Calculated properties

Co/Si-terminated CoSi2(110) with adsorbed SiF2I2 / rev-vdW-DF2 / ZPE change on adsorption: 0.01 eV / q_ads (Bader): 0.11 e / adsorption-induced work function shift Δφ for a surface area of 1.21 nm² per adsorbate: -0.45 eV / highest harmonic wavenumber of the adsorbate: 918 1/cm
Al/Ru-terminated RuAl(110) with adsorbed HCl / rev-vdW-DF2 / ZPE change on adsorption: 0.04 eV / q_ads (Bader): 0.02 e / adsorption-induced work function shift Δφ for a surface area of 1.01 nm² per adsorbate: -0.42 eV / highest harmonic wavenumber of the adsorbate: 2694 1/cm
adsorbed NiI2 on Ni–Si-terminated NiSi(010) (lattice constants ordered b < a < c) / rev-vdW-DF2 / ZPE change on adsorption: 0.03 eV / q_ads (Bader): -0.63 e / adsorption-induced work function shift Δφ for a surface area of 1.16 nm² per adsorbate: -0.10 eV / highest harmonic wavenumber of the adsorbate: 234 1/cm
atomic F adsorbate on the Ni2Al3(10-11) surface with Al termination / rev-vdW-DF2 / ZPE change on adsorption: 0.04 eV / q_ads (Bader): -0.97 e / adsorption-induced work function shift Δφ for a surface area of 1.21 nm² per adsorbate: 0.09 eV / highest harmonic wavenumber of the adsorbate: 361 1/cm
AlClI2 adsorbed on Al/Cu-terminated θ-CuAl2(101) / rev-vdW-DF2 (remark: some starts fell apart, so it may be short-lived) / ZPE change on adsorption: 0 eV / q_ads (Bader): -0.28 e / adsorption-induced work function shift Δφ for a surface area of 1.41 nm² per adsorbate: 0.32 eV / highest harmonic wavenumber of the adsorbate: 489 1/cm
CH3F adsorbed on Si-terminated ZrSi2(021) (axes c < a < b) / rev-vdW-DF2 / ZPE change on adsorption: 0.03 eV / q_ads (Bader): -0.07 e / adsorption-induced work function shift Δφ for a surface area of 0.92 nm² per adsorbate: -0.72 eV / highest harmonic wavenumber of the adsorbate: 3069 1/cm
HBr adsorbed on Al-terminated D023-ZrAl3(110) / rev-vdW-DF2 / ZPE change on adsorption: 0 eV / q_ads (Bader): -0.15 e / adsorption-induced work function shift Δφ for a surface area of 1.47 nm² per adsorbate: 0.15 eV / highest harmonic wavenumber of the adsorbate: 1837 1/cm
Al(N(CH3)2)2(dmap) adsorbed on Al/Cu-terminated η2-CuAl(001) (axes b < c < a), dmap: 1-dimethylamino-2-propoxide / rev-vdW-DF2 / ZPE change on adsorption: 0.09 eV / q_ads (Bader): -0.71 e / adsorption-induced work function shift Δφ for a surface area of 1.48 nm² per adsorbate: -1.55 eV / highest harmonic wavenumber of the adsorbate: 3029 1/cm
Si2Cl6 adsorbed on Sc/Si-terminated ScSi(010) (axes c < a < b) / rev-vdW-DF2 (remark: some starts fell apart, so it may be short-lived) / ZPE change on adsorption: -0.03 eV / q_ads (Bader): -1.58 e / adsorption-induced work function shift Δφ for a surface area of 1.16 nm² per adsorbate: 1.37 eV / highest harmonic wavenumber of the adsorbate: 533 1/cm
N2 adsorbed on the Rh(100) surface / rev-vdW-DF2 / ZPE change on adsorption: 0.05 eV / q_ads (Bader): -0.71 e / adsorption-induced work function shift Δφ for a surface area of 1.16 nm² per adsorbate: 0.07 eV / highest harmonic wavenumber of the adsorbate: 1317 1/cm
AlH2F adspecies on the Al termination of NiAl(100) / rev-vdW-DF2 / ZPE change on adsorption: 0.06 eV / q_ads (Bader): -1.12 e / adsorption-induced work function shift Δφ for a surface area of 1.0 nm² per adsorbate: 0.74 eV / highest harmonic wavenumber of the adsorbate: 1508 1/cm